{"compound": "rhombohedral Ge1 Ni1 O3(11-20) slab", "space_group": "R-3, No. 148", "system": "7.4 Å thick", "method": "PBEsol", "surface energy σ [J/m2]": 1.46}
{"compound": "orthorhombic As1 Pd8 Zn2", "space_group": "Immm, No. 71", "system": "neutral Zn-on-Pd antisite (Zn_Pd) (next to 8 Pd and 4 Zn), calculated in a cell of 33 atoms", "method": "r2SCAN", "average nearest-neighbor outward relaxation at the defect site [Å]": -0.033, "greatest distance moved by any host atom [Å]": 0.193}